Calculated properties

Crystal & Method & Remark & Result \\
\hline
W/Ru(0001) (single adatom, 1.5% biaxial tensile strain) & PBEsol & not checked against measurements & surface migration energy by the hopping mechanism, easiest direction 0.621 eV \\
single W adatom on Cu(100) covered by one pseudomorphic Zn layer & r2SCAN+rVV10 & not checked against measurements; the adatom is metastable, as it's lower once it enters or rearranges the surface; functionals disagree on its spin; the added element's arrangement is assumed & surface migration energy by the hopping mechanism, easiest direction 0.556 eV; activation energy for adatom exchange with a surface atom 0.104 eV \\
single ruthenium adatom on W(110) whose surface layer is a quarter Ti & r2SCAN+rVV10 & not checked against measurements; the added element's arrangement is assumed & surface migration energy by the hopping mechanism, easiest direction 1.126 eV \\
single Mo adatom on Rh(111) covered by one pseudomorphic Ru layer & RPBE & not checked against measurements; the added element's arrangement is assumed & surface migration energy by the hopping mechanism, easiest direction 0.455 eV \\
lone Cu adatom on a single pseudomorphic Cu layer supported on Mo(110) & PBEsol & not checked against measurements; it's partly embedded in the top layer; the added element's arrangement is assumed & surface migration energy by the hopping mechanism, easiest direction 0.428 eV; activation energy for adatom exchange with a surface atom 0.139 eV \\
single Mo adatom on the Mo/Co(0001) surface alloy with 25% Mo in the top layer & r2SCAN+rVV10 & not checked against measurements; the added element's arrangement is assumed & surface migration energy by the hopping mechanism, easiest direction 0.221 eV \\
single copper adatom on Ta(110) whose surface layer is a quarter Ni & PBEsol & not checked against measurements; the added element's arrangement is assumed & surface migration energy by the hopping mechanism, easiest direction 0.616 eV; activation energy for adatom exchange with a surface atom 0.720 eV \\
single Si adatom on Si(111), with one H on each top Si atom & HSE06//r2SCAN+rVV10 & the same calculation in r2SCAN+rVV10 missed its lab check on barriers; it has partly or wholly broken a bond of the surface & surface migration energy by the hopping mechanism, easiest direction 1.294 eV \\
one Co adatom on O/TiN(111) (θ_O = 1 ML, O on the sites of the next N layer) & RPBE & the same calculation in r2SCAN+rVV10 missed its lab check on barriers; an idealized termination & surface migration energy by the hopping mechanism, easiest direction 0.349 eV \\
single Ru adatom on clean ZrN(100) & RPBE & the same calculation in r2SCAN+rVV10 missed its lab check on barriers; the program warned about an electronic state & surface migration energy by the hopping mechanism, easiest direction 1.195 eV \\
lone O ad-atom on Ir(111) & RPBE & the same calculation in r2SCAN+rVV10 missed its lab check on barriers & surface migration energy by the hopping mechanism, easiest direction 0.464 eV \\
single Mo adatom on clean InP(110) & PBEsol & the same calculation in r2SCAN+rVV10 missed its lab check on barriers; the adatom is metastable, as it's lower once it enters or rearranges the surface; it may sink or react before it hops; it lies within the top layers, so is no ordinary adatom; assumes that the spin changes freely along the path; functionals disagree on its spin & surface migration energy by the hopping mechanism, easiest direction 0.993 eV; second-lowest directional hopping barrier for surface diffusion 2.107 eV \\
isolated carbon adatom on the clean (0001) face of alpha-phase Al2O3 & rev-vdW-DF2 & the same calculation in r2SCAN+rVV10 missed its lab check on barriers & surface migration energy by the hopping mechanism, easiest direction 1.154 eV \\
adsorbed Co monomer on ML 1T-SnS2 & PBEsol & the same calculation in r2SCAN+rVV10 missed its lab check on barriers & surface migration energy by the hopping mechanism, easiest direction 1.544 eV \\
single Au adatom on θ-TaN(0001), with a full layer of NH in the places of the next N & rev-vdW-DF2 & the same calculation in r2SCAN+rVV10 missed its lab check on barriers; an idealized termination & surface migration energy by the hopping mechanism, easiest direction 0.015 eV \\
lone Si ad-atom on Ag(111) & r2SCAN+rVV10 & this method missed its lab check on barriers & surface migration energy by the hopping mechanism, easiest direction 0.084 eV; activation energy for adatom exchange with a surface atom 0.629 eV \\